formula, symmetry, theory, result
n = 2 Ruddlesden–Popper Ba3Hf2S7, -, HSE06 + SOC, intrinsic σ/τ at 900 K 0.0013 ×10¹⁸ per Ω m s
AgCu2TaS4, P-42m, r²SCAN + SOC, "σa/τ (undoped, 900 K) 3.7e-05 ×10¹⁸ per Ω m s; intrinsic σ/τ along c at 900 K 4.1e-05 ×10¹⁸ per Ω m s"